At the DFT (r2SCAN) level, an O vacancy next to 2 substitutional N on 2 neighboring O sites, near the interface of amorphous Al₂O₃ on amorphous SiO₂ (1.2 Å deep in a-Al₂O₃, measured from interface 1) (remark: one site in one model; shallow levels aren't counted; includes a wider rearrangement of the stack) shows a stable charge state q at E_F = E_V (amorphous Al₂O₃) of 1 e and a most stable charge state when E_F lies at the CBM of a-Al₂O₃ of -4 e.